rhombohedral BeCdZn<sub>2</sub>S<sub>4</sub> in R3m by HSE06 -> calculated widest gap near the Fermi level 2.886 eV, calculated gap between filled and empty levels 2.886 eV
tetragonal Ba<sub>3</sub>Nb<sub>2</sub>O<sub>7</sub> in I4/mmm, Fe dopant on a Nb site (Fe<sub>Nb</sub>), 1 in 4 by r2SCAN -> lattice constant a 4.090 Å, lattice constant c 21.66 Å, mean distance from the doped site to its 6 nearest neighbours 2.133 Å, change in volume per atom -0.114 %
CaZr2TeO8 in Cmmm, P substituting for O (next to 1 Ca, 1 Te and 1 Zr), 1 in 16 by HSE06 -> calculated widest gap near the Fermi level 2.125 eV, calculated gap between filled and empty levels 2.125 eV, net spin moment of the cell 1 μB, largest spin moment on one atom 0.190 μB
EuIrSn2 in Cmcm, (001) surface, 7.5 Å film by HISS -> calculated band gap 0.0 eV
orthorhombic BaMgSnAs<sub>2</sub> in Cmc2<sub>1</sub> by WC (remark: doubtful: it includes the strain energy of another functional's geometry) -> energy of formation -0.8 eV/atom
monoclinic HfZrS<sub>2</sub>Te<sub>2</sub> in C2/m, isolated sheet, 1 layer by rVV10 -> energy of formation -1.1 eV/atom
hexagonal LaInO<sub>3</sub> in P6<sub>3</sub>/mmc, Y dopant on a La site (Y<sub>La</sub>), 1 in 6 by HSE06 -> calculated widest gap near the Fermi level 3.639 eV, calculated gap between filled and empty levels 3.639 eV
orthorhombic CsFe<sub>2</sub>SbP in Cmcm by PBEsol -> net moment 0.2 μB/atom